First-principles data

Q: What does rev-vdW-DF2 give for Sb on B's site beside an adatom of H in free-standing monolayer h-BN (remark: such values missed their lab check)?
A: The (+1/0) donor level above the valence band is 0.85 eV, the vacuum-referenced (+1/0) charge transition level is -5.12 eV, the (0/−1) acceptor level above the valence band is 3.53 eV and the vacuum-referenced (0/-1) charge transition level is -2.44 eV.

Task: estimate the DFT-r2SCAN result for Zr on Sc's site next to Zr on Sc's site in cubic Sc2O3 (Ia-3) (in its lowest form at each charge) (remark: the pair may not be bound; not checked against measurements).
Answer: (+2/0) transition level above the valence band 3.94 eV, linear pressure coefficient of ε(+2/0) − E$_{VBM}$ 5 meV/GPa and pressure derivative of the (+2/0) level depth below the conduction-band minimum 3 meV/GPa

Task: estimate the r2SCAN with HSE06 band edges result for a W interstitial (W$_{i}$) in InAl$_3$As$_4$ (P-43m) (atomically ordered alloy) (remark: a lower state may be missing; spin-orbit coupling matters here, and is left out; less sure for a partly filled d or f shell; a charge may not be stable; an unsure finite-size correction).
Answer: (+3/+2) triple donor level above the valence band 0.13 eV and (+3/+2) triple donor level below the conduction band 2.02 eV

Q: What does G0W0 from r2SCAN + r2SCAN relaxation energies give for a substitutional Pt impurity at the B site (Pt$_{B}$) in Al$_7$BN$_8$ (Cm) (atomically ordered alloy) (remark: spin-orbit coupling matters here, and is left out; less sure for a partly filled d or f shell; the host's gap may be too narrow; not converged with the cell's size; not checked against measurements)?
A: The (0/−1) acceptor level above the valence band is 2.62 eV, the (−1/−2) double acceptor level above the valence band is 3.41 eV and the (−2/−3) triple acceptor level above the valence band is 4.23 eV.

Q: What does HSE06 on r2SCAN geometries give for an extra Ge atom in phosphosilicate glass with one P to eight Si (mean over cells' lowest sites) (remark: not checked against measurements; the glass is a bond-switching model; inside a band)?
A: The (+3/+2) triple donor level above the valence band is -0.46 eV.

Task: estimate the DD-r2SCAN result for a substitutional Ir impurity at the Ga site (Ir$_{Ga}$) in 3C-GaP (lowest-energy configuration for each charge state) (remark: the spin is unsure; not checked against measurements).
Answer: (0/−1) acceptor level above the valence band 1.09 eV, linear pressure coefficient of ε(0/-1) − E$_{VBM}$ 13 meV/GPa and pressure derivative of the (0/-1) level depth below the conduction-band minimum -31 meV/GPa

Q: What does r2SCAN with HSE06 band edges give for interstitial C in InAlP2 (P-4m2) (remark: a lower state may be missing)?
A: The (+1/0) donor level above the valence band is 1.05 eV, the (+1/0) donor level below the conduction band is 1.21 eV, the (0/−1) acceptor level above the valence band is 1.45 eV and the (0/−1) acceptor level below the conduction band is 0.82 eV.

Task: estimate the DD-r2SCAN result for a N–H defect pair (N$_{C}$–H$_{i}$) in 4H-SiC (lowest-energy configuration for each charge state) (remark: the pair may not be bound; not checked against measurements).
Answer: (+2/0) transition level above the valence band 1.29 eV, linear pressure coefficient of ε(+2/0) − E$_{VBM}$ 0 meV/GPa and pressure derivative of the (+2/0) level depth below the conduction-band minimum 3 meV/GPa

Task: estimate the DFT-r2SCAN result for Ni on La's site in hexagonal La2O3 (P-3m1) (net spin 6 μB at charge +3 and 5 μB at charge +2) (remark: the same atoms are lower as another defect; the spin is unsure; one charge would lose its carrier to a band; the host itself traps this carrier about as well; this method missed its lab check).
Answer: (+3/+2) triple donor level above the valence band -0.10 eV and (+3/+2) triple donor level below the conduction band 4.32 eV

Q: What does r2SCAN with HSE06 band edges + a polaron self-interaction correction give for Be on Y's site in YAG (Y3Al5O12) (Ia-3d) (remark: the host's gap may be too narrow; the carriers probably lie mostly on the host's atoms; this method missed its lab check)?
A: The (0/−1) acceptor level above the valence band is 2.00 eV and the (0/−1) acceptor level below the conduction band is 4.25 eV.

Q: What does G0W0 from r2SCAN + r2SCAN relaxation energies give for a Ru interstitial (Ru$_{i}$) in Si$_2$CN$_4$ (Aea2) (remark: a lower state may be missing; less sure for a partly filled d or f shell; an unsure finite-size correction; the host's gap may be too narrow; not converged with the cell's size; not checked against measurements)?
A: The (+2/+1) double donor level above the valence band is 2.11 eV.

Task: estimate the HSE06 on r2SCAN geometries result for an added molybdenum atom in amorphous SiO$_2$ of low density (energetically preferred site of each cell, arithmetic mean over cells) (remark: not checked against measurements; the glass is a bond-switching model).
Answer: (+2/+1) double donor level above the valence band 3.14 eV and (+1/0) donor level above the valence band 4.60 eV

Task: estimate the r2SCAN+rVV10 with spin–orbit coupling result for Ga on Mo's site in free-standing monolayer 2H-MoTe2 (remark: such values missed their lab check).
Answer: (−1/−2) double acceptor level above the valence band 1.19 eV, (−1/−2) double acceptor level below the conduction band -0.15 eV and vacuum-referenced (-1/-2) charge transition level -3.75 eV

Q: What does DFT-r2SCAN give for a W interstitial (W$_{i}$) in zinc-blende GaAs (F-43m) (total magnetic moment 1 μB for q = +1 and 0 μB for q = 0) (remark: this method missed its lab check)?
A: The (+1/0) donor level above the valence band is 0.71 eV and the (+1/0) donor level below the conduction band is 0.25 eV.

Q: What does DFT-HSE06 give for a Si–vacancy defect pair (Si$_{Ga}$–Va$_{Ga}$) in InGaZnO$_4$ (P2/m) (ordered-cation model, N↑ − N↓ equivalent to 1 μB at q = -1 and 0 μB at q = -2, q = -1 not in its lowest-energy configuration but a metastable one) (remark: one charge is never the lowest (negative U))?
A: The (−1/−2) double acceptor level above the valence band is 1.36 eV and the (−1/−2) double acceptor level below the conduction band is 1.66 eV.

Task: estimate the G0W0 from r2SCAN + r2SCAN relaxation energies result for Ta on Zn's site in zinc-blende ZnS (F-43m) (remark: spin-orbit coupling matters here, and is left out; less sure for a partly filled d or f shell; an unsure finite-size correction; the host's gap may be too narrow; not converged with the cell's size; not checked against measurements).
Answer: (+3/+2) triple donor level above the valence band 1.02 eV

Task: estimate the DFT-HSE06 result for a substitutional Mn impurity at the Mo site (Mn$_{Mo}$) in 2H-MoSe$_2$ (remark: less sure for a partly filled d or f shell; this method missed its lab check).
Answer: (+1/0) donor level above the valence band 0.31 eV, (+1/0) donor level below the conduction band 1.11 eV, (0/−1) acceptor level above the valence band 0.79 eV and (0/−1) acceptor level below the conduction band 0.63 eV

Q: What does DD-r2SCAN give for an Al–In defect pair (Al$_{Ge}$–In$_{Ge}$) in diamond-cubic Ge (Fd-3m) (total magnetic moment 1 μB for q = -1 and 0 μB for q = -2) (remark: the pair isn't bound at some charges)?
A: The (−1/−2) double acceptor level above the valence band is 0.41 eV and the (−1/−2) double acceptor level below the conduction band is 0.29 eV.

Task: estimate the r2SCAN+rVV10 with HSE06 band edges + a hydrogenic model with r2SCAN's band mass result for a substitutional Ag impurity at the Sb site (Ag$_{Sb}$) in BiSbTe$_3$ (P2/m) (atomically ordered alloy) (remark: an unsure finite-size correction; spin-orbit coupling matters here, and is left out; less sure for a partly filled d or f shell; this method missed its lab check).
Answer: (0/−1) acceptor level above the valence band 0.00 eV, (0/−1) acceptor level below the conduction band 0.60 eV, (−1/−2) double acceptor level above the valence band 0.00 eV and (−1/−2) double acceptor level below the conduction band 0.60 eV

Q: What does DFT-HSE06 give for a Fe–H defect pair (Fe$_{Ga}$–H$_{i}$) in α-GaN (N↑ − N↓ equivalent to 5 μB at q = +1 and 4 μB at q = 0, higher-lying local minimum at q = 0)?
A: The (+1/0) donor level above the valence band is 1.53 eV and the (+1/0) donor level below the conduction band is 1.69 eV.

Task: estimate the r2SCAN+rVV10 result for a vacancy of In beside an adatom of H in free-standing monolayer InSe (remark: a lower state was found; such values missed their lab check).
Answer: (+2/0) transition level above the valence band -0.07 eV, (+2/0) transition level below the conduction band 2.14 eV and vacuum-referenced (+2/0) charge transition level -6.34 eV

Q: What does DD-RSH-CAM give for a substitutional Pb impurity at the Si site (Pb$_{Si}$) in HfSiO$_4$ (I4$_1$/amd) (remark: spin-orbit coupling matters here, and is left out; the carriers may be the host's own; a charge may not be stable)?
A: The (+4/+3) transition level above the valence band is 1.47 eV and the (+4/+3) transition level below the conduction band is 7.42 eV.

Q: What does DFT-HSE06 give for a Zn–vacancy defect pair (Zn$_{Cu}$–Va$_{O}$) in cuprite Cu$_2$O (lowest-energy configuration for each charge state) (remark: not checked against measurements)?
A: The (+1/0) donor level above the valence band is 1.38 eV, the linear pressure coefficient of ε(+1/0) − E$_{VBM}$ is 13 meV/GPa and the pressure derivative of the (+1/0) level depth below the conduction-band minimum is 11 meV/GPa.

Task: estimate the DFT-r2SCAN result for a substitutional Pd impurity at the Ti site (Pd$_{Ti}$) in rutile TiO$_2$ (P4$_2$/mnm) (total magnetic moment 1 μB for q = -1 and 2 μB for q = -2) (remark: depends on the cell's size; this method missed its lab check).
Answer: (−1/−2) double acceptor level above the valence band 1.49 eV and (−1/−2) double acceptor level below the conduction band 0.72 eV